DFT results

When AsAuKRb (No. 40) (at a pressure of 6 GPa) is calculated with r2SCAN+D4, the volume is 25.9 Å³/atom. We ran EAM (force field) on Mo3Ta (No. 123) and found that its volume is 16.1 Å³/atom.